{"formula": "AgNiCo10", "sg": "P3m1, #156", "xc": "PET-OMat-S (machine-learned potential)", "remark": "without LO-TO splitting", "highest Γ-point phonon frequency [cm⁻¹]": 290}
{"formula": "BeHgZn2Te4", "sg": "C2", "case": "+0.8% biaxial strain in the (001) plane", "xc": "HSE06@PBE", "calculated E_gap [eV]": 1.74}
{"formula": "MoCrSi2", "sg": "P21", "xc": "DFT (PBEsol)", "remark": "doubtful", "net spin moment [μB per atom]": 0.07}
{"formula": "Sr2SnTiO6", "sg": "P4/mmm", "xc": "PBE0", "calculated minimum direct band gap [eV]": 4.524}